Simulation summary

DD-PBE0 on HSE06 geometries predicts that a substitutional Ge impurity at the Hf site in monoclinic hafnium zirconate (Pc) (polar orthorhombic phase, Hf and Zr in alternate (001) planes, charge -1, spin 1/2, about C1 symmetry, nucleus: Zr with 7 O at 2.06 to 2.29 Å, 3.45 Å from the atom with the most spin) (remark: this charge is never the stable one; the isotropic part is numerically unsure by about 3 MHz; the isotropic part lacks core polarization) has an isotropic ⁹¹Zr hyperfine coupling a of -4.16 MHz.
HSE06 hybrid DFT predicts that interstitial F next to interstitial H in monoclinic ZrO2 (P21/c) (charge +1, spin 1/2, about C1 symmetry, nucleus: Zr with 7 O at 2.06 to 2.27 Å, 3.06 Å from the atom with the most spin) (remark: the isotropic part is numerically unsure by about 3 MHz; the isotropic part lacks core polarization) has an isotropic ⁹¹Zr hyperfine coupling a of 4.04 MHz.